{"formula": "a-SiO2 with a surface OH coverage of 4.1 per nm²", "case": "reaction MoF6 → MoF5* + F* at a full inhibitor layer of (dimethylamino)trimethylsilane (bound by SiMe3(NMe2) + H* → SiC3H9* + C2H7N; 2.8 per nm²), surface cell area 1.45 nm², p = 10 Pa", "xc": "transition-state theory on HSE06-D3(BJ)//r2SCAN+rVV10", "remark": "not checked against measurements; from a constrained structure, not a true saddle; includes a rearrangement of the surface; one patch of a glass that a learned potential made; the product can fall back, so it assumes a further step that takes 1 s; the slab has a lower form; with estimated vibrations", "log₁₀ of the net reaction rate per surface site (s⁻¹) at 250 °C, side reactions ignored": -16.6, "log₁₀ of the net reaction rate per surface site (s⁻¹) at 400 °C, side reactions ignored": -15.6, "log₁₀ of the net reaction rate per surface site (s⁻¹) at 550 °C, side reactions ignored": -15.0}
{"formula": "a-Si3N4 with 4.3 NH2/nm² and 4.3 NH/nm²", "case": "reaction N-H* + butanal → N-(butanal·H)*, surface cell area 1.16 nm², p = 10 Pa", "xc": "transition-state theory on HSE06-D3(BJ)//r2SCAN+rVV10", "remark": "r2SCAN+rVV10 missed its lab check on sticking probabilities; includes a surface proton's move; its edge-sharing tetrahedra may be unusually reactive; one patch of a glass that a learned potential made; the product can fall back, so it assumes a further step that takes 1 s; the slab has a lower form; with estimated vibrations", "log₁₀ of the net reaction rate per surface site (s⁻¹) at 150 °C, side reactions ignored": -12.5, "log₁₀ of the net reaction rate per surface site (s⁻¹) at 250 °C, side reactions ignored": -12.9, "log₁₀ of the net reaction rate per surface site (s⁻¹) at 350 °C, side reactions ignored": -13.2, "log₁₀ of the net reaction rate per surface site (s⁻¹) at 450 °C, side reactions ignored": -13.3}